Relaxed structures from a DFT study of Nb on Hf's site next to S on O's site in HfO2 (P21/c)

They can include metastable forms and reference structures, such as a clean host or a free molecule. Learned potentials proposed many of the starting structures, and made any amorphous part.

A periodic cell (Hf47NbO95S, charge +1), relaxed in r2SCAN:
144
Lattice="-4.2421 10.3633 -5.2226 4.2421 10.3633 5.2226 11.0983 -5.1817 -5.2226" pbc="T T T"
Hf 7.741 7.604 -8.953
O 6.198 6.345 -7.925
O 6.631 9.163 -7.769
O 6.649 3.893 -7.659
O 8.465 1.743 -6.991
O 3.379 6.895 -7.014
Hf 5.113 7.968 -6.757
Hf 5.022 2.741 -6.74
Hf -0.008 8.001 -6.74
S 8.214 7.234 -6.458
Hf 7.298 0.197 -6.305
Hf 2.196 5.39 -6.311
Hf 2.197 10.556 -6.302
Hf 7.346 10.585 -6.328
Nb 7.148 5.188 -6.244
O 8.89 4.363 -6.069
O 3.922 9.478 -6.055
O 9.204 9.688 -6.119
O 9.04 -0.85 -6.049
O 3.915 4.293 -6.022
O -1.199 9.51 -6.012
O 10.837 -3.833 -5.32
O 5.725 1.327 -5.323
O 10.843 1.335 -5.334
O 5.679 6.41 -5.342
O 0.629 6.521 -5.331
O 10.878 6.534 -5.315
O 0.622 11.688 -5.319
O 5.749 11.685 -5.342
O 10.884 11.729 -5.317
O 6.204 3.809 -5.092
O 1.113 9.031 -5.105
O 6.208 9.007 -5.124
O 8.006 0.805 -4.378
O 2.905 6.019 -4.383
O 2.937 11.202 -4.406
O 8.03 11.186 -4.392
O -2.199 11.232 -4.338
O 7.857 5.771 -4.211
Hf 9.761 -0.207 -4.137
Hf 4.613 4.955 -4.09
Hf 9.728 4.97 -4.102
Hf 4.667 10.122 -4.143
Hf -0.46 10.163 -4.121
Hf 9.776 10.16 -4.149
Hf 9.741 15.316 -4.148
Hf 6.877 2.337 -3.66
Hf 11.973 2.389 -3.706
Hf 6.897 7.52 -3.736
Hf 11.999 7.548 -3.681
Hf 1.755 7.563 -3.695
Hf 1.794 12.734 -3.725
Hf 6.849 12.724 -3.715
Hf 11.996 12.724 -3.693
O 8.645 3.349 -3.466
O 8.631 8.58 -3.495
O 3.518 13.791 -3.452
O 8.626 -1.782 -3.444
O 3.473 3.422 -3.407
O -1.64 8.644 -3.405
O 3.483 8.621 -3.431
O -1.581 13.782 -3.403
O 8.609 13.773 -3.437
O 5.293 1.233 -2.704
O 10.422 1.267 -2.725
O 5.283 6.433 -2.722
O 10.392 6.43 -2.725
O 0.167 6.46 -2.709
O 5.287 11.602 -2.728
O 10.41 11.612 -2.719
O 0.191 11.655 -2.703
O 5.299 16.794 -2.72
O 5.803 -1.27 -2.5
O 0.684 3.94 -2.5
O 5.787 3.909 -2.496
O 10.897 3.943 -2.515
O 0.67 9.126 -2.498
O 5.803 9.087 -2.517
O 10.907 9.104 -2.508
O 5.807 14.281 -2.505
O 0.785 14.357 -2.535
O 2.479 1.727 -1.765
O 7.602 1.73 -1.771
O 12.689 1.792 -1.781
O 2.485 6.921 -1.787
O 12.709 6.924 -1.786
O 7.585 6.953 -1.786
O 2.481 12.119 -1.784
O 7.572 12.075 -1.803
O 2.508 17.306 -1.798
Hf -0.892 2.81 -1.527
Hf 4.217 2.794 -1.506
Hf 9.345 2.79 -1.527
Hf -0.898 7.975 -1.534
Hf 4.227 7.977 -1.531
Hf 9.326 7.987 -1.531
Hf 4.229 13.169 -1.523
Hf -0.649 13.27 -1.497
Hf 1.312 0.214 -1.063
Hf 1.326 5.404 -1.083
Hf 6.445 5.396 -1.104
Hf 11.54 5.397 -1.093
Hf 1.338 10.578 -1.076
Hf 6.413 10.551 -1.091
Hf 1.369 15.816 -1.083
O 8.182 4.338 -0.852
O 3.049 4.325 -0.808
O 13.285 4.344 -0.835
O 3.051 9.502 -0.818
O 8.17 9.518 -0.839
O 3.08 14.71 -0.824
O 4.863 6.51 -0.112
O 9.974 6.519 -0.116
O 4.854 11.689 -0.111
O 5.363 3.838 0.1
O 10.476 3.838 0.101
O 0.253 3.85 0.102
O 0.158 9.037 0.084
O 5.359 9.019 0.108
O 10.467 9.019 0.107
O 0.329 14.234 0.117
O 5.366 14.195 0.114
O 0.238 19.403 0.147
O 2.046 6.032 0.836
O 7.171 6.031 0.815
O 12.268 6.017 0.819
O 2.06 11.203 0.834
O 7.164 11.213 0.815
O 2.089 16.424 0.827
Hf 3.789 4.976 1.082
Hf 8.904 4.969 1.078
Hf 3.789 10.143 1.095
Hf 8.892 10.142 1.085
Hf 3.806 15.324 1.089
Hf 6.005 7.555 1.516
Hf 11.114 7.551 1.525
Hf 5.993 12.72 1.532
O 2.612 8.625 1.782
O 7.73 8.633 1.796
O 2.628 13.806 1.788
O 4.427 6.46 2.504
O 4.421 11.618 2.511
O 4.923 9.117 2.735
Hf 3.349 7.992 3.697

A periodic cell (Hf47NbO95S, net moment 1 μB), relaxed in r2SCAN:
144
Lattice="-4.2421 10.3633 -5.2226 4.2421 10.3633 5.2226 11.0983 -5.1817 -5.2226" pbc="T T T"
Hf 7.741 7.577 -8.909
O 6.104 6.452 -7.94
O 6.625 3.984 -7.736
O 6.629 9.155 -7.742
O 8.52 1.734 -7.025
O 3.344 6.94 -7.007
O 8.291 7.151 -6.934
Hf 5.091 2.828 -6.754
Hf -0.029 8.002 -6.732
Hf 5.066 8.036 -6.745
S 9.239 4.682 -6.575
Hf 7.31 0.227 -6.312
Hf 2.19 5.4 -6.32
Nb 7.105 5.533 -6.324
Hf 2.179 10.593 -6.311
Hf 7.307 10.597 -6.314
O 9.041 -0.853 -6.052
O -1.165 9.561 -6.059
O 9.071 9.586 -6.063
O 3.917 4.334 -6.044
O 3.917 9.539 -6.046
O 10.841 -3.848 -5.32
O 10.895 1.272 -5.341
O 5.74 1.36 -5.332
O 0.62 6.515 -5.348
O 5.6 6.587 -5.263
O 10.881 6.589 -5.284
O 0.614 11.691 -5.318
O 5.729 11.718 -5.343
O 10.857 11.72 -5.322
O 6.22 3.885 -5.124
O 1.134 9.035 -5.125
O 6.236 9.059 -5.118
O 8.05 0.875 -4.418
O 2.908 6.005 -4.397
O 7.955 6.01 -4.447
O 2.933 11.227 -4.409
O 8.032 11.223 -4.396
O -2.217 11.179 -4.339
Hf 9.766 -0.214 -4.141
Hf 4.643 4.964 -4.119
Hf 9.774 5.012 -4.113
Hf -0.479 10.116 -4.09
Hf 4.658 10.161 -4.136
Hf 9.773 10.17 -4.132
Hf 9.759 15.324 -4.146
Hf 6.873 2.395 -3.714
Hf 12.003 2.369 -3.698
Hf 1.791 7.563 -3.736
Hf 6.85 7.579 -3.69
Hf 11.992 7.574 -3.697
Hf 1.755 12.728 -3.688
Hf 6.865 12.746 -3.701
Hf 12.027 12.734 -3.718
O -1.466 8.388 -3.646
O 8.607 3.474 -3.487
O 3.521 8.609 -3.45
O 8.606 8.621 -3.454
O 8.58 -1.721 -3.436
O 3.483 3.435 -3.421
O -1.61 13.78 -3.448
O 3.487 13.808 -3.43
O 8.588 13.808 -3.44
O 0.256 6.359 -2.758
O 5.299 1.261 -2.724
O 10.409 1.283 -2.74
O 5.294 6.431 -2.692
O 10.396 6.448 -2.72
O 0.205 11.626 -2.712
O 5.298 11.619 -2.723
O 10.433 11.636 -2.713
O 5.289 16.803 -2.729
O 5.79 -1.245 -2.505
O 0.691 3.895 -2.495
O 5.798 3.923 -2.501
O 10.908 3.946 -2.504
O 0.759 9.059 -2.521
O 5.798 9.112 -2.496
O 10.906 9.117 -2.5
O 0.669 14.287 -2.491
O 5.792 14.291 -2.506
O 2.484 1.749 -1.766
O 7.607 1.751 -1.815
O 12.71 1.765 -1.78
O 2.493 6.913 -1.786
O 7.609 6.917 -1.806
O 12.708 6.924 -1.786
O 2.496 12.078 -1.784
O 7.604 12.105 -1.789
O 2.482 17.297 -1.767
Hf -0.742 7.776 -1.606
Hf -0.889 2.794 -1.518
Hf 4.237 2.785 -1.519
Hf 9.337 2.817 -1.54
Hf 4.215 7.987 -1.513
Hf 9.331 7.999 -1.528
Hf -0.93 13.182 -1.509
Hf 4.218 13.157 -1.531
Hf 1.327 0.214 -1.074
Hf 1.383 5.34 -1.085
Hf 6.433 5.4 -1.085
Hf 11.545 5.404 -1.082
Hf 1.293 10.565 -1.081
Hf 6.437 10.586 -1.083
Hf 1.316 15.753 -1.083
O 3.092 4.318 -0.811
O 8.17 4.336 -0.834
O 13.281 4.334 -0.824
O 3.043 9.507 -0.822
O 8.166 9.514 -0.822
O 3.054 14.685 -0.84
O 4.86 6.516 -0.094
O 9.969 6.531 -0.115
O 4.862 11.691 -0.107
O 0.252 3.834 0.11
O 5.377 3.84 0.117
O 10.468 3.854 0.106
O 0.235 8.989 0.125
O 5.358 9.024 0.113
O 10.473 9.043 0.106
O 0.234 14.232 0.114
O 5.359 14.192 0.102
O 0.255 19.393 0.115
O 2.073 6.013 0.836
O 7.167 6.04 0.822
O 12.269 6.037 0.826
O 2.043 11.198 0.831
O 7.17 11.214 0.827
O 2.02 16.312 0.84
Hf 3.811 4.961 1.105
Hf 8.893 4.966 1.087
Hf 3.78 10.149 1.086
Hf 8.9 10.149 1.09
Hf 3.788 15.294 1.058
Hf 6.002 7.562 1.534
Hf 11.099 7.561 1.523
Hf 5.999 12.73 1.533
O 2.631 8.616 1.79
O 7.732 8.627 1.792
O 2.644 13.776 1.779
O 4.429 6.436 2.513
O 4.427 11.606 2.51
O 4.929 9.111 2.73
Hf 3.357 7.995 3.703

A periodic cell (Hf47NbO95S, charge -1, net moment 2 μB), relaxed in r2SCAN:
144
Lattice="-4.2421 10.3633 -5.2226 4.2421 10.3633 5.2226 11.0983 -5.1817 -5.2226" pbc="T T T"
Hf 7.743 7.555 -8.889
O 6.063 6.495 -7.983
O 6.622 3.907 -7.781
O 6.629 9.164 -7.742
O 8.521 1.732 -7.026
O 3.334 6.939 -7.005
O 8.307 7.19 -6.933
Hf 5.1 2.839 -6.757
Hf -0.028 8.002 -6.732
Hf 5.083 8.013 -6.744
S 9.25 4.693 -6.589
Hf 7.312 0.226 -6.317
Hf 2.188 5.399 -6.316
Nb 7.088 5.523 -6.309
Hf 2.186 10.587 -6.309
Hf 7.308 10.599 -6.316
O 9.044 -0.859 -6.052
O -1.158 9.564 -6.064
O 9.085 9.612 -6.069
O 3.897 4.323 -6.034
O 3.921 9.533 -6.044
O 10.85 -3.857 -5.335
O 5.739 1.339 -5.338
O 10.892 1.275 -5.339
O 0.614 6.514 -5.348
O 10.891 6.595 -5.284
O 0.619 11.691 -5.32
O 5.728 11.719 -5.346
O 10.858 11.732 -5.319
O 5.545 6.615 -5.229
O 6.197 3.844 -5.116
O 1.137 9.031 -5.126
O 6.252 9.067 -5.118
O 8.051 0.874 -4.422
O 2.893 5.991 -4.387
O 7.975 6.032 -4.399
O -2.206 11.179 -4.35
O 2.934 11.223 -4.407
O 8.036 11.234 -4.399
Hf 9.767 -0.221 -4.138
Hf 4.651 4.968 -4.127
Hf 9.758 5.018 -4.124
Hf -0.481 10.111 -4.084
Hf 4.661 10.154 -4.142
Hf 9.773 10.17 -4.129
Hf 9.771 15.329 -4.134
Hf 6.869 2.387 -3.719
Hf 12 2.373 -3.699
Hf 1.79 7.559 -3.734
Hf 6.849 7.572 -3.692
Hf 11.992 7.573 -3.697
O -1.459 8.373 -3.665
Hf 1.753 12.727 -3.69
Hf 6.865 12.747 -3.699
Hf 12.017 12.75 -3.715
O 8.607 3.466 -3.491
O -1.601 13.785 -3.458
O 8.565 -1.706 -3.433
O 3.483 3.437 -3.415
O 3.521 8.604 -3.45
O 8.603 8.636 -3.445
O 3.488 13.804 -3.435
O 8.559 13.835 -3.431
O 0.257 6.357 -2.756
O 5.298 1.261 -2.725
O 10.408 1.286 -2.74
O 5.292 6.428 -2.676
O 10.401 6.45 -2.719
O 0.211 11.628 -2.716
O 5.295 11.62 -2.726
O 10.43 11.617 -2.712
O 5.283 16.803 -2.731
O 5.786 -1.244 -2.506
O 0.692 3.894 -2.491
O 5.8 3.924 -2.498
O 10.907 3.946 -2.504
O 0.772 9.056 -2.527
O 5.793 9.117 -2.496
O 10.914 9.109 -2.497
O 0.678 14.292 -2.493
O 5.784 14.293 -2.504
O 7.607 1.75 -1.812
O 2.487 1.752 -1.769
O 12.708 1.774 -1.78
O 2.492 6.914 -1.78
O 7.601 6.932 -1.787
O 12.716 6.918 -1.788
O 2.496 12.078 -1.784
O 7.606 12.099 -1.795
O 2.478 17.3 -1.764
Hf -0.747 7.789 -1.606
Hf -0.883 2.791 -1.514
Hf 4.239 2.79 -1.519
Hf 9.337 2.818 -1.544
Hf 4.216 7.987 -1.514
Hf 9.331 7.999 -1.528
Hf -0.943 13.183 -1.513
Hf 4.215 13.156 -1.532
Hf 1.332 0.215 -1.08
Hf 1.379 5.341 -1.081
Hf 6.43 5.403 -1.084
Hf 11.547 5.404 -1.082
Hf 1.283 10.563 -1.081
Hf 6.44 10.588 -1.088
Hf 1.312 15.754 -1.077
O 3.094 4.323 -0.812
O 8.169 4.34 -0.838
O 13.28 4.333 -0.817
O 3.045 9.511 -0.825
O 8.165 9.514 -0.819
O 3.054 14.688 -0.843
O 4.859 6.519 -0.088
O 9.966 6.527 -0.116
O 4.865 11.69 -0.112
O 0.253 3.827 0.116
O 5.377 3.841 0.116
O 10.464 3.854 0.104
O 0.253 8.988 0.122
O 5.359 9.023 0.111
O 10.472 9.036 0.105
O 0.235 14.236 0.119
O 5.351 14.189 0.104
O 0.264 19.401 0.098
O 2.072 6.016 0.839
O 7.163 6.034 0.829
O 12.267 6.04 0.82
O 2.048 11.2 0.828
O 7.171 11.214 0.826
O 2.015 16.301 0.845
Hf 3.811 4.961 1.108
Hf 8.893 4.966 1.086
Hf 8.903 10.148 1.087
Hf 3.782 10.15 1.08
Hf 3.782 15.298 1.061
Hf 6 7.562 1.535
Hf 11.104 7.559 1.526
Hf 6.004 12.735 1.532
O 2.633 8.619 1.789
O 7.731 8.624 1.789
O 2.649 13.77 1.779
O 4.426 6.439 2.516
O 4.433 11.607 2.502
O 4.931 9.112 2.722
Hf 3.357 8 3.703
